Computed values

crystal  case  theory  remark  core-level Zr 3d5/2 binding-energy shift (relative to the substrate's own line) [eV]  initial-state part of the Zr 3d5/2 shift (relative to the substrate's own line) [eV]  final-state (screening) part of the Zr 3d5/2 shift (relative to the substrate's own line) [eV]
ZrO2(-111) (monoclinic, hydroxylated, bridging OH at 4.5 nm⁻²)  surface Zr atom (bonded to 6 O, and to C of the adsorbate; 1.6 Å below the adsorbate-free surface's top heavy atom) beside intact adsorbed pyrrole, coverage 0.75 per nm²  r²SCAN ΔSCF on r²SCAN+rVV10 geometries  its lab check passed, but had no case like this; less sure for a transition metal in a compound  -0.23  -0.27  0.04